Relaxed structures from a DFT study of AlMe2(OiPr) adsorbed on bare GaAs(110)

They can include metastable forms and reference structures, such as a clean host or a free molecule. Learned potentials proposed many of the starting structures, and made any amorphous part.

A slab (AlAs30C5Ga30H13O), relaxed in r2SCAN+rVV10 with the first 24 atoms held:
80
Lattice="11.9803 0 0 0 11.2952 0 0 0 32" pbc="T T F"
As 1.997 1.584 5
As 5.99 1.583 5.001
As 9.984 1.584 5
As 1.997 7.231 5
As 5.99 7.231 5
As 9.984 7.231 5
Ga 0 0.397 5.671
Ga 3.993 0.396 5.671
Ga 7.987 0.396 5.671
Ga 0 6.044 5.671
Ga 3.993 6.044 5.671
Ga 7.987 6.044 5.671
Ga 1.996 2.787 7.159
Ga 5.99 2.787 7.159
Ga 9.984 2.787 7.159
As 0 4.211 7.239
As 3.993 4.21 7.239
As 7.987 4.21 7.239
Ga 1.997 8.434 7.158
Ga 5.99 8.434 7.159
Ga 9.984 8.434 7.158
As 0 9.858 7.238
As 3.994 9.858 7.238
As 7.987 9.858 7.238
As 1.999 1.429 9.232
As 5.981 1.429 9.235
As 9.978 1.401 9.194
Ga 4 5.642 9.24
Ga 0.007 5.651 9.246
Ga 7.986 5.659 9.227
As 2.006 7.074 9.224
As 5.993 7.091 9.24
As 9.988 7.085 9.234
Ga 0.012 11.285 9.23
Ga 3.988 11.278 9.243
Ga 7.969 11.286 9.233
Ga 9.998 2.845 11.162
As 0.002 4.236 11.233
As 3.989 4.211 11.243
As 7.984 4.238 11.22
As 0.012 9.821 11.206
As 3.981 9.829 11.233
As 8.006 9.868 11.239
Ga 1.981 2.796 11.291
Ga 5.997 2.805 11.29
Ga 1.988 8.366 11.329
Ga 5.996 8.436 11.329
Ga 9.989 8.403 11.332
Ga 0.131 0.342 12.757
Ga 4.024 0.374 12.78
Ga 7.945 0.409 12.8
Ga 3.96 6.045 12.825
Ga 7.977 6.034 12.868
Ga 11.882 5.753 13.146
As 10.065 1.54 13.258
As 2.046 1.585 13.467
As 5.986 1.614 13.477
As 1.933 7.164 13.462
As 5.963 7.229 13.478
As 9.967 7.246 13.465
H 8.079 4.095 14.256
O 11.667 4.562 14.761
Al 10.372 3.297 15.155
C 8.591 4.152 15.229
H 2.203 4.137 15.492
H 8.631 5.198 15.548
H 0.771 6.128 15.544
H 7.919 3.628 15.918
C 0.371 5.178 15.914
H 11.812 1.455 16.253
C 1.538 4.315 16.339
C 10.915 2.012 16.541
H 10.111 1.274 16.645
H 1.207 3.35 16.72
H 10.588 6.174 16.659
C 11.375 5.514 17.025
H 2.104 4.824 17.123
H 11.099 2.422 17.537
H 10.921 4.625 17.467
H 11.911 6.035 17.821

A slab (AlAs30C5Ga30H13O), relaxed in r2SCAN+rVV10 with the first 24 atoms held:
80
Lattice="11.9803 0 0 0 11.2952 0 0 0 32" pbc="T T F"
As 1.997 1.584 5
As 5.99 1.583 5.001
As 9.984 1.584 5
As 1.997 7.231 5
As 5.99 7.231 5
As 9.984 7.231 5
Ga 0 0.397 5.671
Ga 3.993 0.396 5.671
Ga 7.987 0.396 5.671
Ga 0 6.044 5.671
Ga 3.993 6.044 5.671
Ga 7.987 6.044 5.671
Ga 1.996 2.787 7.159
Ga 5.99 2.787 7.159
Ga 9.984 2.787 7.159
As 0 4.211 7.239
As 3.993 4.21 7.239
As 7.987 4.21 7.239
Ga 1.997 8.434 7.158
Ga 5.99 8.434 7.159
Ga 9.984 8.434 7.158
As 0 9.858 7.238
As 3.994 9.858 7.238
As 7.987 9.858 7.238
Ga 3.996 0.009 9.226
As 1.993 1.431 9.229
As 5.99 1.439 9.237
As 9.977 1.423 9.221
Ga 4.009 5.64 9.233
Ga 7.995 5.634 9.241
Ga 11.97 5.642 9.228
As 2.001 7.056 9.196
As 5.999 7.077 9.235
As 9.983 7.082 9.235
Ga 7.982 11.287 9.24
Ga 11.974 11.291 9.257
As 3.975 4.21 11.231
As 8.003 4.181 11.226
As 11.975 4.171 11.198
Ga 1.977 8.502 11.164
As 3.998 9.885 11.22
As 7.994 9.857 11.245
Ga 1.991 2.743 11.326
Ga 9.998 2.721 11.317
Ga 5.989 2.787 11.32
Ga 10.008 8.449 11.297
Ga 5.985 8.451 11.29
As 11.978 9.901 11.27
Ga 8.015 0.406 12.814
Ga 4.049 6.041 12.791
Ga 7.963 6.016 12.777
Ga 11.854 5.98 12.754
Ga 4.003 0.39 12.863
Ga 0.082 0.108 13.22
As 1.929 7.168 13.242
As 10.035 1.538 13.454
As 2.017 1.601 13.465
As 6.015 1.586 13.473
As 9.941 7.223 13.464
As 6 7.254 13.475
H 3.929 9.8 14.261
O 0.332 10.156 14.791
Al 1.66 8.902 15.132
C 3.414 9.805 15.234
H 9.689 10.816 15.366
H 3.341 10.838 15.59
H 11.526 1.39 15.783
H 10.076 9.154 15.84
H 4.099 9.277 15.905
C 10.232 10.204 16.087
C 11.707 10.538 16.085
C 0.041 0.679 16.448
H 1.115 0.867 16.421
H 1.735 6.775 16.526
H 0.078 7.357 16.485
C 1.121 7.68 16.576
H 0.21 9.899 16.83
H 9.814 10.399 17.077
H 11.663 0.873 17.461
H 1.247 8.087 17.584

A slab (AlAs30C5Ga30H13O), relaxed in r2SCAN+rVV10 with the first 24 atoms held:
80
Lattice="11.9803 0 0 0 11.2952 0 0 0 32" pbc="T T F"
As 1.997 1.584 5
As 5.99 1.583 5.001
As 9.984 1.584 5
As 1.997 7.231 5
As 5.99 7.231 5
As 9.984 7.231 5
Ga 0 0.397 5.671
Ga 3.993 0.396 5.671
Ga 7.987 0.396 5.671
Ga 0 6.044 5.671
Ga 3.993 6.044 5.671
Ga 7.987 6.044 5.671
Ga 1.996 2.787 7.159
Ga 5.99 2.787 7.159
Ga 9.984 2.787 7.159
As 0 4.211 7.239
As 3.993 4.21 7.239
As 7.987 4.21 7.239
Ga 1.997 8.434 7.158
Ga 5.99 8.434 7.159
Ga 9.984 8.434 7.158
As 0 9.858 7.238
As 3.994 9.858 7.238
As 7.987 9.858 7.238
As 1.992 1.42 9.232
As 5.992 1.401 9.205
As 9.985 1.417 9.227
Ga 0.001 5.64 9.238
Ga 3.976 5.67 9.211
Ga 8.004 5.663 9.217
As 1.985 7.095 9.232
As 5.993 7.078 9.228
As 9.995 7.092 9.237
Ga -0.001 11.277 9.244
Ga 3.981 11.28 9.245
Ga 8.001 11.267 9.265
Ga 5.97 2.899 11.133
As 0 4.181 11.216
As 3.942 4.22 11.184
As 8.015 4.21 11.192
As 4.01 9.874 11.238
Ga 1.988 2.737 11.322
Ga 9.989 2.745 11.304
Ga 2.013 8.45 11.305
Ga 5.997 8.443 11.289
Ga 9.972 8.446 11.314
As 0.002 9.861 11.258
As 7.985 9.878 11.284
Ga 0.017 0.401 12.84
Ga 3.974 6.024 12.769
Ga 7.984 6.02 12.772
Ga 11.975 6.013 12.774
Ga 4.018 0.229 13.033
Ga 7.987 0.266 13.064
As 5.993 1.708 13.251
As 5.977 7.186 13.425
As 2.026 1.573 13.488
As 9.997 1.596 13.469
As 1.985 7.207 13.454
As 9.982 7.194 13.456
H 3.605 9.633 14.28
O 7.388 10.727 14.802
H 9.062 9.577 15.019
C 4.189 10.261 14.961
Al 5.813 0.215 15.21
H 4.857 9.494 15.392
C 8.324 10.036 15.686
H 3.499 10.605 15.735
H 7.1 8.258 15.763
H 9.472 0.54 16.055
C 7.598 8.948 16.445
C 9.006 11.022 16.612
C 5.62 1.026 16.964
H 4.671 1.569 17.019
H 8.31 8.381 17.048
H 6.858 9.379 17.127
H 6.416 1.748 17.163
H 9.783 10.509 17.182
H 8.291 0.152 17.319
H 5.62 0.297 17.78

A slab (AlAs30C5Ga30H13O), relaxed in r2SCAN+rVV10 with the first 24 atoms held:
80
Lattice="11.9803 0 0 0 11.2952 0 0 0 32" pbc="T T F"
As 1.997 1.584 5
As 5.99 1.583 5.001
As 9.984 1.584 5
As 1.997 7.231 5
As 5.99 7.231 5
As 9.984 7.231 5
Ga 0 0.397 5.671
Ga 3.993 0.396 5.671
Ga 7.987 0.396 5.671
Ga 0 6.044 5.671
Ga 3.993 6.044 5.671
Ga 7.987 6.044 5.671
Ga 1.996 2.787 7.159
Ga 5.99 2.787 7.159
Ga 9.984 2.787 7.159
As 0 4.211 7.239
As 3.993 4.21 7.239
As 7.987 4.21 7.239
Ga 1.997 8.434 7.158
Ga 5.99 8.434 7.159
Ga 9.984 8.434 7.158
As 0 9.858 7.238
As 3.994 9.858 7.238
As 7.987 9.858 7.238
Ga 7.985 0.008 9.227
As 2.003 1.422 9.22
As 5.991 1.439 9.237
As 9.988 1.432 9.229
Ga 0.011 5.642 9.228
Ga 3.986 5.634 9.241
Ga 7.971 5.641 9.233
As 1.998 7.081 9.235
As 5.981 7.077 9.235
As 9.979 7.056 9.196
Ga 3.999 11.287 9.24
Ga 0.007 11.291 9.257
As 0.006 4.171 11.198
As 3.978 4.181 11.226
As 8.006 4.21 11.231
Ga 10.004 8.502 11.163
As 3.987 9.857 11.245
As 7.983 9.885 11.221
Ga 1.983 2.722 11.316
Ga 9.989 2.743 11.326
Ga 5.993 2.787 11.32
Ga 1.973 8.449 11.297
Ga 5.997 8.452 11.291
As 0.003 9.901 11.27
Ga 3.967 0.406 12.814
Ga 0.127 5.98 12.754
Ga 4.019 6.016 12.777
Ga 7.931 6.041 12.791
Ga 7.98 0.391 12.863
Ga 11.901 0.108 13.22
As 10.052 7.169 13.24
As 1.946 1.539 13.454
As 5.967 1.586 13.473
As 9.965 1.601 13.465
As 2.04 7.222 13.464
As 5.982 7.254 13.476
H 8.052 9.797 14.273
O 11.653 10.155 14.789
Al 10.326 8.899 15.132
C 8.572 9.801 15.244
H 2.291 10.841 15.37
H 8.648 10.834 15.597
H 0.433 1.395 15.785
H 1.919 9.172 15.835
H 7.889 9.274 15.919
C 1.752 10.22 16.087
C 0.274 10.54 16.084
C 11.927 0.678 16.448
H 10.851 0.854 16.422
H 10.269 6.762 16.512
H 11.922 7.357 16.473
C 10.877 7.671 16.567
H 11.776 9.895 16.827
H 2.167 10.415 17.078
H 0.303 0.874 17.462
H 10.749 8.071 17.578
